Calculated properties

With HSE06 hybrid DFT, we obtain for Zr_Nb in niobium gallium carbide MAX phase (P63/mmc) (1 in 16) an energy of substitution of -0.38 eV. With AM05, we obtain for B_Ga (site 2 of 4) in AlGa4InP6 (Pmm2) (1 in 8) (remark: doubtful: it includes the strain energy of another functional's geometry) an energy of substitution of 1.18 eV.